DFT results

| compound | symmetry | system | method | result |
|---|---|---|---|---|
| silver chloride (AgCl) | - | film with its surfaces parallel to the (001) planes, approximately 11 Å thick, with Na on the outermost Ag sites | PBE0@PBE | calculated band gap Eg 4.0 eV |
| NbGeSb | P4/nmm, No. 129 | As_Sb defect, site fraction 1/8 | DFT (PBEsol) | cell length a 3.675 angstrom; unit cell dimension c 8.165 angstrom; average distance from the dopant site to its 9 nearest neighbors 2.988 angstrom; change in average atomic volume -1.252 % |